First-principles data

BiAu₄Sr₄Sb₃ (P-43m, No. 215) by DFT (LDA) -> volume per atom 28 Å3/atom
InCsBr₃ (Imm2, No. 44) by DFT (r2SCAN) -> total (electronic + ionic) dielectric constant 5
Cu₇Si (Fm-3m, No. 225), ε = +1% along [110], all other strain components zero by r2SCAN+rVV10 -> near-Fermi-level density of states (DOS, window half-width ≈ 0.2 eV) 0.257 states/eV per atom, strain-induced change in total energy 0.977 meV per atom, longitudinal stress in uniaxial tension (+) or compression (−) 2.724 GPa
Sc₃AlO₆ (R3, No. 146) by DFT (PBEsol) -> Voigt–Reuss–Hill shear modulus 92.22 GPa, Young's modulus (Voigt–Reuss–Hill average) 238.7 GPa, C11 347.8 GPa, C12 166.0 GPa, C13 118.2 GPa